First-principles data

At the HSE06 hybrid DFT level, the Ti-O pair (Ti_Hf–O_i) in hafnium(IV) oxide (space group Pca21, no. 29) (charge +1, spin 1/2, about C1 symmetry, nucleus: Ti with 8 O at 1.91 to 2.70 Å, part of the defect, 2.16 Å from the atom with the most spin) (remark: transition-metal guests' couplings missed their lab check; this charge is never the stable one; the electron may be partly the host's own) shows a smallest-magnitude principal value of the ⁴⁷Ti hyperfine tensor of 1.35 MHz, an intermediate-magnitude principal value of the ⁴⁷Ti hyperfine tensor of 1.54 MHz, a principal value of A(⁴⁷Ti) with the largest magnitude of 2.12 MHz and a core-polarization (CP) term of the ⁴⁷Ti contact hyperfine interaction of -0.62 MHz. According to HSE06 hybrid DFT, an Os-on-Ti substitution (Os_Ti) in rutile titanium(IV) oxide (charge +2, spin 1, about C2h symmetry, nucleus: Ti with 6 O at 1.92 to 2.01 Å, 3.6 Å from the atom with the most spin, mean of 2 alike) (remark: hardly checked against measurements for such a metal) has a smallest-magnitude principal value of the ⁴⁷Ti hyperfine tensor of -0.85 MHz, an intermediate-magnitude principal value of the ⁴⁷Ti hyperfine tensor of -0.93 MHz, a principal value of A(⁴⁷Ti) with the largest magnitude of -1.51 MHz and a core-polarization (CP) term of the ⁴⁷Ti contact hyperfine interaction of 0.20 MHz.